Relaxed structures from a DFT study of the reaction O-H* + O-Zr(NEtMe)3* → (O)2Zr(NEtMe)2* + HNEtMe (later ligand exchange; following O-H* + Zr(NEtMe)4 → O-Zr(NEtMe)3* + HNEtMe; the grafted Zr is bonded to one O and one OH of the surface) on amorphous Ta2O5 with 4.7 OH per nm²

They can include metastable forms and reference structures, such as a clean host or a free molecule. Learned potentials proposed many of the starting structures, and made any amorphous part.

A slab (C6H26N2O66Ta24Zr), relaxed in r2SCAN+rVV10 with the first 49 atoms held:
125
Lattice="11.1278 0 0 -0.443 11.4116 0 0 0 30" pbc="T T F"
H 3.724 9.519 6
H 2.882 7.387 6.176
O 2.842 9.295 6.318
O 2.924 6.495 6.567
H 0.595 9.244 6.573
H 1.854 0.684 7.546
O 0.745 9.534 7.479
H 6.773 5.905 7.679
O 9.882 7.999 7.74
O 7.698 6.181 7.752
O 4.599 10.292 7.785
O 2.536 0.328 8.125
O 4.84 5.154 8.054
Ta 2.679 9.712 8.248
Ta 3.183 6.081 8.387
O 7.596 0.341 8.471
O 9.711 10.951 8.577
H 5.228 4.592 8.747
O 1.61 5.16 8.701
O 10.525 2.332 8.774
O 10.202 5.142 8.752
Ta 9.133 6.652 8.841
O 3.209 7.957 8.753
Ta 5.841 0.005 9.033
O 1.934 2.64 8.963
Ta 10.502 9.309 9.037
O 4.866 1.625 9.154
Ta 9.224 1.087 9.33
Ta 0.372 3.85 9.551
O 7.918 2.576 9.663
O 1.227 9.526 9.707
Ta 3.028 1.444 9.814
O 8.508 8.423 9.819
O 3.427 10.754 9.916
O -0.254 7.551 10.128
O 3.652 5.792 10.381
O 8.093 5.994 10.474
O 5.946 4.169 10.618
O 5.814 10.594 10.649
Ta 7.89 4.029 10.814
O 9.86 3.814 10.904
O 9.649 0.663 11.041
O 5.704 8.032 10.97
O 10.435 9.963 11.014
O 1.763 1.004 11.234
O 3.557 2.826 11.165
O 1.224 3.877 11.188
Ta 7.494 7.897 11.373
O 2.809 8.551 11.393
Ta 0.816 8.47 11.544
Ta 4.331 4.613 11.553
Ta 4.379 9.492 11.632
Ta 0.225 0.014 12.214
O -0.049 2.031 12.542
O 1.358 6.839 12.514
O 7.703 9.39 12.487
O 3.804 11.172 12.543
O 8.005 3.53 12.59
Ta 1.958 2.702 12.71
O 10.286 8.076 12.748
O 1.023 10.016 12.692
O 5.373 5.529 12.878
Ta 10.039 3.597 12.967
O 2.926 4.606 12.967
O 9.995 5.437 12.968
O 7.715 6.82 13.001
O 4.726 8.858 13.349
O 3.56 2.273 13.659
O 9.732 11.09 13.698
O 1.61 0.881 13.768
O 0.782 3.907 13.827
Ta 1.718 5.809 14.019
Ta 3.46 0.347 14.091
Ta 9.642 7.008 14.099
O 7.235 0.008 14.189
Ta 8.204 10.183 14.178
Ta 6.498 5.93 14.331
O 9.415 3.139 14.735
O 2.958 6.938 14.877
O 0.125 6.572 14.959
O 8.681 8.484 14.961
O 2.877 10.047 14.991
O 8.343 5.658 15.149
O 6.289 4.261 15.243
O 5.638 7.167 15.309
Ta 4.173 8.665 15.306
O 4.793 0.825 15.44
Ta 8.025 3.717 15.856
O 2.125 4.799 15.852
O 5.5 9.809 15.919
Ta 6.494 0.286 16.024
H 1.507 4.093 16.064
O 8.039 10.754 16.167
O 7.371 2.019 16.259
H 0.72 8.472 16.507
H 8.221 10.096 16.844
O 3.603 8.163 17.046
Zr 2.827 6.337 17.161
H 5.123 3.382 17.54
C 0.444 8.658 17.549
H 10.729 9.352 17.536
O 8.622 4.191 17.593
H 3.382 3.377 17.669
H 10.304 6.927 17.788
O 6.316 0.135 17.935
H 6.37 5.423 17.965
H 1.286 9.152 18.037
C 4.288 3.765 18.146
N 4.265 5.22 18.069
N 1.137 6.402 18.304
H 5.485 6.913 18.307
C 0.061 7.377 18.269
H 8.489 3.633 18.365
H 5.553 10.751 18.365
C 5.506 5.84 18.503
H -0.138 4.762 18.692
H 1.579 4.484 19.052
C 0.779 5.23 19.08
H -0.242 7.618 19.301
H 4.373 2.115 19.531
C 4.392 3.206 19.561
H 5.688 5.701 19.576
H 5.326 3.503 20.042
H 0.606 5.478 20.137
H 3.567 3.558 20.184

A slab (C6H26N2O66Ta24Zr), relaxed in r2SCAN+rVV10 with the first 49 atoms held:
125
Lattice="11.1278 0 0 -0.443 11.4116 0 0 0 30" pbc="T T F"
H 3.724 9.519 6
H 2.882 7.387 6.176
O 2.842 9.295 6.318
O 2.924 6.495 6.567
H 0.595 9.244 6.573
H 1.854 0.684 7.546
O 0.745 9.534 7.479
H 6.773 5.905 7.679
O 9.882 7.999 7.74
O 7.698 6.181 7.752
O 4.599 10.292 7.785
O 2.536 0.328 8.125
O 4.84 5.154 8.054
Ta 2.679 9.712 8.248
Ta 3.183 6.081 8.387
O 7.596 0.341 8.471
O 9.711 10.951 8.577
H 5.228 4.592 8.747
O 1.61 5.16 8.701
O 10.525 2.332 8.774
O 10.202 5.142 8.752
Ta 9.133 6.652 8.841
O 3.209 7.957 8.753
Ta 5.841 0.005 9.033
O 1.934 2.64 8.963
Ta 10.502 9.309 9.037
O 4.866 1.625 9.154
Ta 9.224 1.087 9.33
Ta 0.372 3.85 9.551
O 7.918 2.576 9.663
O 1.227 9.526 9.707
Ta 3.028 1.444 9.814
O 8.508 8.423 9.819
O 3.427 10.754 9.916
O -0.254 7.551 10.128
O 3.652 5.792 10.381
O 8.093 5.994 10.474
O 5.946 4.169 10.618
O 5.814 10.594 10.649
Ta 7.89 4.029 10.814
O 9.86 3.814 10.904
O 9.649 0.663 11.041
O 5.704 8.032 10.97
O 10.435 9.963 11.014
O 1.763 1.004 11.234
O 3.557 2.826 11.165
O 1.224 3.877 11.188
Ta 7.494 7.897 11.373
O 2.809 8.551 11.393
Ta 0.816 8.469 11.544
Ta 4.33 4.613 11.554
Ta 4.38 9.49 11.63
Ta 0.227 0.015 12.211
O -0.047 2.033 12.543
O 1.354 6.842 12.523
O 7.703 9.394 12.478
O 3.809 11.175 12.537
O 8.007 3.534 12.592
Ta 1.959 2.704 12.714
O 10.277 8.076 12.741
O 1.023 10.015 12.691
O 5.374 5.528 12.877
Ta 10.041 3.596 12.969
O 2.927 4.612 12.975
O 10.005 5.437 12.976
O 7.711 6.82 13
O 4.726 8.855 13.344
O 3.56 2.278 13.666
O 9.737 11.092 13.695
O 1.614 0.881 13.765
O 0.786 3.905 13.836
Ta 1.716 5.813 14.029
Ta 3.464 0.345 14.086
Ta 9.639 7.012 14.096
O 7.238 0.01 14.179
Ta 8.206 10.186 14.168
Ta 6.496 5.929 14.332
O 9.414 3.133 14.734
O 2.948 6.944 14.883
O 8.669 8.485 14.95
O 0.123 6.606 14.964
O 2.88 10.046 14.979
O 8.34 5.653 15.147
O 6.283 4.255 15.237
O 5.629 7.156 15.316
Ta 4.171 8.66 15.303
O 4.8 0.813 15.435
Ta 8.016 3.707 15.849
O 2.059 4.845 15.905
O 5.516 9.796 15.899
Ta 6.501 0.271 16.018
H 1.466 4.112 16.095
O 8.053 10.765 16.155
O 7.372 2.008 16.255
H 8.244 10.123 16.845
H 4.409 3.084 16.902
H 0.608 8.116 17.046
O 3.582 8.203 17.043
Zr 2.733 6.411 17.212
H 9.827 6.469 17.389
H 9.351 8.164 17.514
O 8.592 4.182 17.592
O 6.343 0.092 17.929
C 4.491 2.985 17.986
C 9.949 7.377 17.979
C 0.289 7.785 18.046
H 6.253 5.218 18.132
H 5.551 2.987 18.249
H 4.096 2.011 18.281
H 8.532 3.587 18.344
N 4.147 5.448 18.27
H 5.669 6.868 18.35
H 5.582 10.696 18.34
H 2.666 3.998 18.489
N 1.183 6.724 18.49
C 5.492 5.829 18.632
C 3.745 4.111 18.687
H 0.402 8.664 18.702
H 9.541 7.188 18.973
H 5.652 5.732 19.716
H 3.85 4.019 19.779
C 0.932 6.268 19.838
H -0.019 5.727 19.927
H 1.728 5.596 20.163
H 0.898 7.112 20.543

A slab (C6H26N2O66Ta24Zr), relaxed in r2SCAN+rVV10 with the first 49 atoms held:
125
Lattice="11.1278 0 0 -0.443 11.4116 0 0 0 30" pbc="T T F"
H 3.724 9.519 6
H 2.882 7.387 6.176
O 2.842 9.295 6.318
O 2.924 6.495 6.567
H 0.595 9.244 6.573
H 1.854 0.684 7.546
O 0.745 9.534 7.479
H 6.773 5.905 7.679
O 9.882 7.999 7.74
O 7.698 6.181 7.752
O 4.599 10.292 7.785
O 2.536 0.328 8.125
O 4.84 5.154 8.054
Ta 2.679 9.712 8.248
Ta 3.183 6.081 8.387
O 7.596 0.341 8.471
O 9.711 10.951 8.577
H 5.228 4.592 8.747
O 1.61 5.16 8.701
O 10.525 2.332 8.774
O 10.202 5.142 8.752
Ta 9.133 6.652 8.841
O 3.209 7.957 8.753
Ta 5.841 0.005 9.033
O 1.934 2.64 8.963
Ta 10.502 9.309 9.037
O 4.866 1.625 9.154
Ta 9.224 1.087 9.33
Ta 0.372 3.85 9.551
O 7.918 2.576 9.663
O 1.227 9.526 9.707
Ta 3.028 1.444 9.814
O 8.508 8.423 9.819
O 3.427 10.754 9.916
O -0.254 7.551 10.128
O 3.652 5.792 10.381
O 8.093 5.994 10.474
O 5.946 4.169 10.618
O 5.814 10.594 10.649
Ta 7.89 4.029 10.814
O 9.86 3.814 10.904
O 9.649 0.663 11.041
O 5.704 8.032 10.97
O 10.435 9.963 11.014
O 1.763 1.004 11.234
O 3.557 2.826 11.165
O 1.224 3.877 11.188
Ta 7.494 7.897 11.373
O 2.809 8.551 11.393
Ta 4.32 4.606 11.555
Ta 0.799 8.419 11.575
Ta 4.328 9.578 11.588
Ta 0.224 0.003 12.21
O -0.058 2.044 12.497
O 1.294 6.821 12.518
O 7.727 9.396 12.474
O 8.008 3.572 12.605
O 3.663 11.046 12.629
Ta 1.944 2.706 12.711
O 10.218 8.092 12.734
O 0.984 9.984 12.735
O 5.396 5.451 12.906
Ta 10.058 3.6 12.965
O 2.934 4.594 12.982
O 10.016 5.44 12.976
O 7.706 6.793 13.002
O 4.954 8.906 13.303
O 1.552 0.895 13.721
O 3.553 2.227 13.684
O 9.722 11.107 13.709
O 0.791 3.899 13.833
Ta 1.786 5.824 14.117
Ta 9.667 6.999 14.101
Ta 3.361 0.373 14.24
Ta 8.219 10.142 14.162
O 6.812 11.348 14.227
Ta 6.587 5.793 14.309
O 3.127 7.068 14.517
O 9.449 3.049 14.725
O 0.159 6.671 14.952
Ta 4.378 8.448 15.027
O 8.655 8.444 14.976
O 3.08 9.935 15.027
O 8.41 5.569 15.137
O 6.384 4.115 15.23
H 0.589 9.682 15.249
O 4.947 0.751 15.338
O 5.783 7.052 15.341
H 0.445 0.636 15.779
Ta 8.108 3.635 15.887
O 2.146 5.103 15.895
O 5.454 9.717 16.036
Ta 6.596 0.239 16.121
N 2.473 0.492 16.339
H 1.894 2.521 16.27
C 0.389 9.993 16.275
O 8.009 10.627 16.265
O 7.52 1.924 16.413
H 1.5 4.566 16.359
C 1.063 0.068 16.483
H 10.48 9.754 16.512
H 3.587 2.269 16.698
C 2.579 1.876 16.833
H 8.066 9.821 16.791
H 1.008 9.376 16.938
O 3.595 8.321 17.002
H 2.843 7.739 17.153
Zr 3.562 10.496 17.19
H 0.729 0.354 17.488
O 8.7 4.215 17.593
O 5.688 0.113 17.772
H 2.311 1.933 17.896
H 8.644 3.686 18.392
N 2.689 10.339 19.024
H 0.61 10.587 19.018
H 4.637 9.56 19.24
C 1.421 10.371 19.711
C 3.765 9.812 19.866
H 1.204 9.403 20.187
H 3.448 8.853 20.304
H 5.032 0.287 20.493
H 1.392 11.134 20.499
C 4.23 10.776 20.95
H 5.042 10.337 21.533
H 3.418 11.017 21.637

A slab (C6H26N2O66Ta24Zr), relaxed in r2SCAN+rVV10 with the first 49 atoms held:
125
Lattice="11.1278 0 0 -0.443 11.4116 0 0 0 30" pbc="T T F"
H 3.724 9.519 6
H 2.882 7.387 6.176
O 2.842 9.295 6.318
O 2.924 6.495 6.567
H 0.595 9.244 6.573
H 1.854 0.684 7.546
O 0.745 9.534 7.479
H 6.773 5.905 7.679
O 9.882 7.999 7.74
O 7.698 6.181 7.752
O 4.599 10.292 7.785
O 2.536 0.328 8.125
O 4.84 5.154 8.054
Ta 2.679 9.712 8.248
Ta 3.183 6.081 8.387
O 7.596 0.341 8.471
O 9.711 10.951 8.577
H 5.228 4.592 8.747
O 1.61 5.16 8.701
O 10.525 2.332 8.774
O 10.202 5.142 8.752
Ta 9.133 6.652 8.841
O 3.209 7.957 8.753
Ta 5.841 0.005 9.033
O 1.934 2.64 8.963
Ta 10.502 9.309 9.037
O 4.866 1.625 9.154
Ta 9.224 1.087 9.33
Ta 0.372 3.85 9.551
O 7.918 2.576 9.663
O 1.227 9.526 9.707
Ta 3.028 1.444 9.814
O 8.508 8.423 9.819
O 3.427 10.754 9.916
O -0.254 7.551 10.128
O 3.652 5.792 10.381
O 8.093 5.994 10.474
O 5.946 4.169 10.618
O 5.814 10.594 10.649
Ta 7.89 4.029 10.814
O 9.86 3.814 10.904
O 9.649 0.663 11.041
O 5.704 8.032 10.97
O 10.435 9.963 11.014
O 1.763 1.004 11.234
O 3.557 2.826 11.165
O 1.224 3.877 11.188
Ta 7.494 7.897 11.373
O 2.809 8.551 11.393
Ta 4.37 9.52 11.547
Ta 4.32 4.611 11.558
Ta 0.8 8.414 11.564
Ta -0.225 11.396 12.233
O -0.049 2.021 12.542
O 1.29 6.792 12.486
O 7.707 9.343 12.502
O 3.791 11.148 12.504
O 7.999 3.5 12.584
Ta 1.946 2.707 12.709
O 10.239 8.06 12.726
O 1.002 9.985 12.713
O 5.355 5.523 12.894
Ta 10.026 3.563 12.973
O 2.906 4.6 12.959
O 9.981 5.4 12.975
O 7.699 6.767 12.991
O 4.856 8.949 13.319
O 3.567 2.258 13.63
O 9.7 11.09 13.709
O 1.606 0.876 13.781
O 0.775 3.892 13.856
Ta 3.465 0.345 14.06
Ta 1.722 5.79 14.089
Ta 9.636 6.975 14.073
O 6.569 11.209 14.059
Ta 6.5 5.92 14.328
Ta 8.203 10.15 14.267
O 2.997 7.138 14.504
O 9.355 3.079 14.728
O 8.658 8.421 14.94
O 2.876 10.002 14.93
O 0.116 6.592 14.956
Ta 4.117 8.558 15.017
O 6.258 4.227 15.217
O 8.326 5.602 15.154
O 5.67 7.211 15.29
O 4.808 0.764 15.372
Ta 7.96 3.649 15.843
O 2.311 5.087 15.837
Ta 6.58 0.18 15.887
H 1.973 4.238 16.134
O 7.895 10.73 16.073
O 5.263 9.762 16.201
O 7.293 1.943 16.294
O 3.515 8.101 16.996
H 1.924 0.595 17.129
H 3.063 7.259 17.119
H 0.929 9.207 17.056
H 3.465 1.297 17.642
O 8.52 4.17 17.582
H 8.956 5.018 17.709
H -0.106 10.452 17.766
O 6.074 0.044 17.954
C 2.62 0.692 17.974
C 0.512 9.583 17.993
Zr 4.321 9.744 18.098
H 6.523 8.342 18.266
H -0.144 8.817 18.412
N 2.652 10.821 18.444
H 5.203 6.239 18.458
H 6.285 0.752 18.565
H 2.092 1.237 18.77
H 6.908 5.971 18.822
C 1.625 9.932 18.978
C 6 6.468 19.168
C 6.213 7.975 19.261
H 2.12 8.995 19.299
N 5.036 8.726 19.691
H 7.059 8.202 19.927
H 1.2 10.36 19.899
H 5.738 6.039 20.136
C 4.657 8.528 21.069
H 4.359 7.493 21.28
H 3.813 9.173 21.321
H 5.484 8.778 21.748
